Calculated properties

a slab model of the orthorhombic Pca21 ZrO$_2$ (001) surface (free-standing, 6 cation layers) (polar axis ∥ c, 2 × (F⁻ added at the P+ face, O → F at the P− face)/27 Å², faces defined by as-cut P) was studied in r²SCAN on r²SCAN+rVV10 geometries (remark: not checked against measurements), where its energy of the crystal that it was cut from relative to the bulk monoclinic (P21/c) phase equals 50.0 meV per cation.
a slab model of the orthorhombic Pca21 HfO$_2$ (111) surface (free-standing, 6 cation layers) (polar axis [001], no adsorbates) was studied in PBEsol on r²SCAN+rVV10 geometries (remark: not checked against measurements), where its energy of the crystal that it was cut from relative to the bulk monoclinic (P21/c) phase equals 60.0 meV per cation and its vacuum level at the polarization's positive face minus that at its negative face equals -2.47 eV.
Within one-shot HSE06 on r²SCAN+rVV10 orbitals and geometries, a free-standing Hf$_{0.5}$Zr$_{0.5}$O$_2$ slab (parent phase: tetragonal P42/nmc, orientation: (001), cation layers: 4) (hkl for a 3.6 × 3.6 × 5.2 Å cell, Hf/Zr planes alternating, 2 × (O → 2 F) per face per 26 Å²) (remark: not checked against measurements) is found to have an energy of the crystal that it was cut from relative to the bulk monoclinic (P21/c) phase of 125.5 meV per cation.